DFT results

r²SCAN run on crystalline IrNi deposited on a-HfO2, with 4.5 O/nm² at the interface (remark: a learned potential made the glass) finished: electrode work function (WF) after interface cleavage = 6.060 eV, unrelaxed W_sep = 1.887 J/m²
r²SCAN run on SrTi on amorphous ZrO2 (remark: a learned potential made the glass) finished: electrode work function (WF) after interface cleavage = 2.836 eV, unrelaxed W_sep = 3.383 J/m²
r²SCAN run on Nb3Pb on amorphous Al2O3 (remark: a learned potential made the glass) finished: electrode work function (WF) after interface cleavage = 4.191 eV, unrelaxed W_sep = 0.800 J/m²
r²SCAN run on crystalline Mo3Y on amorphous ZrO2 (remark: a learned potential made the glass) finished: electrode work function (WF) after interface cleavage = 3.208 eV, unrelaxed W_sep = 4.192 J/m²
r²SCAN run on largely disordered Cd3Ni deposited on a-HfO2, with 7 O/nm² at the interface (remark: a learned potential made the glass) finished: electrode work function (WF) after interface cleavage = 4.844 eV
r²SCAN run on crystalline NiW on amorphous HfO2 with 7 O/nm² between them (remark: a learned potential made the glass) finished: electrode work function (WF) after interface cleavage = 5.458 eV, unrelaxed W_sep = 2.071 J/m²
r²SCAN run on crystalline Mo3TaC4 deposited on a-HfO2, with 2 O/nm² at the interface (remark: a learned potential made the glass) finished: electrode work function (WF) after interface cleavage = 5.203 eV, unrelaxed W_sep = 3.052 J/m²
r²SCAN run on largely disordered Pb deposited on a-Al2O3, with 4.5 O/nm² at the interface (remark: a learned potential made the glass) finished: electrode work function (WF) after interface cleavage = 4.703 eV
r²SCAN run on IrTi on amorphous HfSiO4 (remark: a learned potential made the glass) finished: electrode work function (WF) after interface cleavage = 3.503 eV, unrelaxed W_sep = 2.006 J/m²
r²SCAN run on Sc3Ni deposited on a-HfO2 (remark: a learned potential made the glass) finished: electrode work function (WF) after interface cleavage = 3.158 eV, unrelaxed W_sep = 3.924 J/m²
r²SCAN run on crystalline Al3Hf deposited on a-Al2O3, with 2 O/nm² at the interface (remark: a learned potential made the glass) finished: electrode work function (WF) after interface cleavage = 4.101 eV, unrelaxed W_sep = 2.487 J/m²
r²SCAN run on crystalline CrPd deposited on a-HfO2, with 7 O/nm² at the interface (remark: a learned potential made the glass) finished: electrode work function (WF) after interface cleavage = 5.557 eV, unrelaxed W_sep = 2.385 J/m²